{"compound": "Sc2Mg3Zr", "space_group": "P4/mmm", "method": "r2SCAN", "states at the Fermi level per eV per atom of its element (Sc 3d)": 1.19, "states at the Fermi level per eV per atom of its element (Zr 4d)": 1.09}
{"compound": "CrRuGa", "space_group": "I4mm", "method": "r2SCAN", "states at the Fermi level per eV per atom of its element (Cr 3d)": 0.87, "states at the Fermi level per eV per atom of its element (Ru 4d)": 0.61, "states at the Fermi level per eV per atom of its element (Ga 4s)": 0.026, "states at the Fermi level per eV per atom of its element (Ga 4p)": 0.15}
{"compound": "PuWB3", "space_group": "P21/m", "method": "r2SCAN", "states at the Fermi level per eV per atom of its element (Pu 6d)": 0.25, "states at the Fermi level per eV per atom of its element (Pu 5f)": 0.89, "states at the Fermi level per eV per atom of its element (W 5d)": 0.48, "states at the Fermi level per eV per atom of its element (B 2p)": 0.10}
{"compound": "NbNiPd", "space_group": "Cmcm", "method": "r2SCAN", "states at the Fermi level per eV per atom of its element (Nb 4d)": 0.81, "states at the Fermi level per eV per atom of its element (Ni 3d)": 0.43, "states at the Fermi level per eV per atom of its element (Pd 4d)": 0.21}
{"compound": "La2Ni3IrSb4", "space_group": "P-4m2", "method": "r2SCAN", "states at the Fermi level per eV per atom of its element (La 5d)": 0.43, "states at the Fermi level per eV per atom of its element (La 4f)": 0.085, "states at the Fermi level per eV per atom of its element (Ni 3d)": 0.49, "states at the Fermi level per eV per atom of its element (Ir 5d)": 1.07, "states at the Fermi level per eV per atom of its element (Sb 5s)": 0.037, "states at the Fermi level per eV per atom of its element (Sb 5p)": 0.26}
{"compound": "La2NiAg", "space_group": "P4/mmm", "method": "r2SCAN", "states at the Fermi level per eV per atom of its element (La 5d)": 1.24, "states at the Fermi level per eV per atom of its element (La 4f)": 0.15, "states at the Fermi level per eV per atom of its element (Ni 3d)": 0.66, "states at the Fermi level per eV per atom of its element (Ag 4d)": 0.073}
{"compound": "AgZn8", "space_group": "I4/mmm", "method": "r2SCAN", "states at the Fermi level per eV per atom of its element (Ag 4d)": 0.061, "states at the Fermi level per eV per atom of its element (Zn 3d)": 0.010}
{"compound": "InTe (indium(II) telluride)", "space_group": "Fm-3m", "method": "r2SCAN+rVV10", "states at the Fermi level per eV per atom of its element (In 5s)": 0.32, "states at the Fermi level per eV per atom of its element (In 5p)": 0.16, "states at the Fermi level per eV per atom of its element (Te 5s)": 0.020, "states at the Fermi level per eV per atom of its element (Te 5p)": 0.36}